First-principles data

compound & system & theory & remark & result \\
\hline
interstitial H near the interface of SiO2 on the polar faces of GaN & 0.1 Å into the amorphous SiO2 from interface 2, the N face, (000-1), of GaN against SiO2, bonded to 1 N at charge +1, bonded to 1 Si at charge -1 & HSE06 & one site in one model; a metastable level; the H stays a proton, with its electrons on the stack's own atoms; this method missed its lab check; includes rebonding & vertical level above valence band of GaN (charge -1 to 0) 1.07 eV; relaxation energy after the vertical transition (charge -1 to 0) 1.68 eV; mass-weighted displacement ΔQ between the charge states (0/-1) 3.7 amu^½ Å \\
interstitial H in the near-interface region of a pseudomorphic Al0.25Ga0.75N/GaN(0001) heterostructure & 2.7 Å into the GaN from interface 1, the Ga face, (0001), of GaN against Al0.25Ga0.75N, bonded to 1 Ga + 1 N at charge +1, bonded to 3 Ga at charge -1 & HSE06 & one site in one model; a metastable level; this method missed its lab check & vertical level above valence band of GaN (charge 0 to -1) 3.08 eV; relaxation energy after the vertical transition (charge 0 to -1) 1.06 eV; vertical level above valence band of GaN (charge -1 to 0) 1.13 eV; relaxation energy after the vertical transition (charge -1 to 0) 0.89 eV; mass-weighted displacement ΔQ between the charge states (0/-1) 2.2 amu^½ Å \\
interface-adjacent H interstitial in the Al2O3/GaN(0001) heterostructure & 5.1 Å into the GaN from interface 2, the N face, (000-1), of GaN against Al2O3, bonded to 1 N at charge +1, bonded to 3 Ga at charge -1 & HSE06 & one site in one model; one charge is only metastable; this method missed its lab check; includes rebonding & vertical level above valence band of GaN (charge 0 to +1) 0.01 eV; relaxation energy after the vertical transition (charge 0 to +1) 3.94 eV; mass-weighted displacement ΔQ between the charge states (+1/0) 7.9 amu^½ Å \\